First-principles data

rock salt Al0.75Sc0.25N with P on 2.08% of the anion sites, stress-free, one quasi-random Al36Sc12PN47 cell
functional: r²SCAN+rVV10
average effective coordination number of P: 5.9
mean bond length around P: 2.272 angstrom

monoclinic (P21/c) Hf0.5Zr0.5O2 with La on 3.12% of the cation sites and P on 3.12% of the cation sites, stress-free, one quasi-random Hf15Zr15LaPO64 cell
functional: r²SCAN+rVV10
average effective coordination number of P: 4.0
mean bond length around P: 1.560 angstrom
average effective coordination number of O: 3.2
mean bond length around O: 2.096 angstrom